Relaxed structures from a DFT study of the recoil ejection of Cl from the surface of a rearranged form of amorphous InGaZnO4 with OH, then modified (added HCl: 3.4 per nm²)

They can include metastable forms, forms that only their symmetry keeps from distorting, and reference structures, such as a clean host or a free molecule. Many lattices were held, and may come from another functional. Learned potentials proposed many of the starting structures, and made any amorphous part.

A slab (4 Cl, 12 Ga, 18 H, 12 In, 55 O and 12 Zn atoms), relaxed in r2SCAN with the first 49 atoms held:
113
Lattice="10.829 0 0 0.3179 10.7511 0 0 0 26.6" pbc="T T F"
H 6.159 1.301 2.038
H 9.985 6.903 2
O 6.706 1.677 2.732
H 1.831 8.44 2.737
O 10.09 6.826 2.95
O 8.868 9.608 3.05
H 6.772 5.285 3.134
O 2.513 8.651 3.381
H 3.297 10.146 3.561
Zn 3.717 7.121 3.902
Zn 6.086 3.032 4.03
O 6.423 4.947 3.963
O 2.601 5.678 4.016
In 7.698 0.346 4.124
Zn 0.766 6.134 4.088
Ga 9.493 8.29 4.071
O 3.888 10.652 4.162
O 5.386 7.717 4.442
O 4.489 2.702 5.114
O 0.259 7.92 5.051
O 1.716 3.176 5.243
Zn 1.709 9.127 5.236
Ga 4.83 9.322 5.173
O 7.258 2.042 5.269
In 2.622 1.39 5.402
H 9.552 5.044 5.396
O 10.501 5.272 5.447
O 6.345 10.305 5.376
O 8.415 7.617 5.45
In 3.377 4.463 5.578
In 6.727 6.307 5.645
O 9.246 10.389 5.787
O 0.994 0.127 5.881
O 3.435 8.629 6.243
In 5.629 1.426 6.6
O 8.09 4.944 6.619
O 4.987 5.459 6.582
Ga 10.218 0.599 6.681
O 9.913 2.411 6.734
Zn 8.079 2.971 6.749
In 10.23 7.105 6.838
In 7.68 9.351 6.783
In 0.573 3.853 6.89
O 3.678 0.929 7.12
O 2.184 5.177 7.183
Zn 4.381 7.154 7.381
O 6.287 7.765 7.385
O 6.467 2.804 7.964
Zn 2.419 8.977 7.968
O 0.564 8.507 7.834
O 6.539 0.092 8.087
Zn 5.671 4.581 8.238
O 10.364 5.398 8.198
O 1.444 2.344 8.276
O 8.782 8.268 8.312
O 9.832 0.358 8.53
Ga 2.815 1.186 8.712
Ga 8.67 4.879 8.676
O 3.378 7.436 8.968
Ga 10.217 9.327 9.001
H 5.958 9.742 9.048
O 7.062 5.673 9.146
Ga 7.132 7.542 9.116
In 2.369 5.48 9.229
O 2.455 10.354 9.306
O 4.108 4.36 9.368
In 7.121 1.503 9.547
O 8.717 3.078 9.51
In 10.657 2.223 9.576
O 5.894 9.013 9.73
O 4.073 1.6 10.087
O 0.929 3.86 10.611
O 1.245 6.518 10.609
Zn 4.138 8.257 10.665
Ga 4.561 3.312 10.776
O 10.564 9.269 10.794
H 3.626 1.121 10.921
O 6.374 3.023 10.938
O 9.126 5.239 10.914
O 7.738 7.825 10.88
O 7.619 0.153 11.102
H 1.673 7.317 11.055
Zn 1.633 10.275 11.126
H 10.469 8.373 11.185
O 0.156 1.172 11.334
Ga 7.943 3.855 11.484
Ga 10.929 5.381 11.537
Ga 6.919 9.406 11.46
O 2.424 8.558 11.664
Cl 4.69 6.305 11.909
O 2.732 0.807 11.983
Zn 9.254 0.527 12.136
Ga 8.423 6.689 12.143
O 5.201 9.5 12.155
O 3.491 3.504 12.294
In 1.478 2.586 12.396
O 8.765 2.536 12.525
O 10.197 6.985 12.517
H 3.535 4.442 12.56
H 2.538 8.37 12.615
H 3.241 0.453 12.725
O 7.414 5.216 12.798
H 6.464 5.445 12.851
H 5.173 9.112 13.042
O 0.443 4.397 13.112
H 9.336 2.927 13.205
O 10.323 10.226 13.591
Cl 7.7 8.441 13.694
Zn 10.78 8.383 13.679
H 0.581 4.847 13.956
H 10.621 0.039 14.099
Cl 1.118 1.755 14.66
Cl 1.747 7.773 14.758
